{"formula": "CaZn2Si2", "sg": "I4/mmm", "xc": "r2SCAN", "absorption cross section per unit volume of a small sphere in water from 400 to 700 nm [μm²/μm³]": 8.9, "absorption cross section per unit volume of a small sphere in water from 700 to 1350 nm [μm²/μm³]": 4.9}